Calculated properties

When CoAl(110)/Ta3N5(110) is calculated with r2SCAN+rVV10, the film–substrate separation is 1.38 Å. We ran r2SCAN+rVV10 on Cd(0001)/HfGeO4(001) and found that its film–substrate separation is 2.81 Å. When Re(0001)/baddeleyite-type ZrO2(−111) is calculated with r2SCAN+rVV10, the film–substrate separation is 1.66 Å. When Re(0001)/corundum-type In2O3(0001) is calculated with r2SCAN+rVV10, the film–substrate separation is 2.17 Å.